Calculated properties

Task: estimate the DFT-r2SCAN result for NaLiMn2Cl6 [Pmn21].
Answer: maximum altermagnetic spin splitting 0.02 eV, average altermagnetic spin splitting 0.004 eV and altermagnetic (AM) stabilisation energy ΔE = min(E_non-AM) − min(EAM) 9.7 meV per magnetic atom

Task: estimate the r2SCAN+rVV10 result for LiNiScS3 [P6322].
Answer: maximum altermagnetic spin splitting 0.30 eV, average altermagnetic spin splitting 0.039 eV and altermagnetic (AM) stabilisation energy ΔE = min(E_non-AM) − min(EAM) 30.9 meV per magnetic atom

Q: What does r2SCAN+U give for Mn2OF2 [I-42d]?
A: The maximum altermagnetic spin splitting is 0.24 eV, the average altermagnetic spin splitting is 0.043 eV and the altermagnetic (AM) stabilisation energy ΔE = min(E_non-AM) − min(EAM) is 9.9 meV per magnetic atom.

Q: What does r2SCAN+U give for RbCrF4 [P4/mbm]?
A: The maximum altermagnetic spin splitting is 0.01 eV and the altermagnetic (AM) stabilisation energy ΔE = min(E_non-AM) − min(EAM) is -0.1 meV per magnetic atom.